With r2SCAN, we obtain for a free-standing 0.65 nm diameter [0001] nanowire of tantalum disilicide (P6_222) (15-atom Ta5Si10 repeat unit) (remark: partly reconstructed from the ideal cut) a DOS at EF of 0.222 states/(eV atom).
Calculations on randomly placed Cu atoms on Hf sites in hafnium nitride (Fm-3m) (defect-to-lattice-site ratio 12.0:100, corresponding to 24% of the hafnium positions) with PBEsol (remark: the lattice partly rebuilt itself on relaxing; not fully relaxed) yield a DOS at EF of 0.15 states/(eV atom).
With r2SCAN, we obtain for a free-standing 1.92 nm diameter [111] nanowire of NiAl (Pm-3m) (122 atoms per repeat, as Al61Ni61) a DOS at EF of 0.514 states/(eV atom).
With RPBE on rescaled r2SCAN geometries, we obtain for a free-standing 1.32 nm diameter [001] nanowire of zirconium disilicide (Cmcm) (30-atom Zr10Si20 repeat unit) a DOS at EF of 0.370 states/(eV atom).
Calculations on randomly placed Rh atoms on Ta sites in tantalum (Im-3m) (3.0 for every 100 atomic sites of the perfect crystal) with LDA on PBEsol geometries yield a DOS at EF of 1.1 states/(eV atom).